DFT results

- TiCoAl<sub>2</sub> [P4/mmm]: r2SCAN+SOC DOS near E<sub>F</sub> (about ±0.2 eV) 0.629 states/eV per atom, max. atomic spin moment m<sub>s</sub> 1.656 Bohr magnetons, maximum absolute m<sub>orb</sub> over all atomic sites 0.079 Bohr magnetons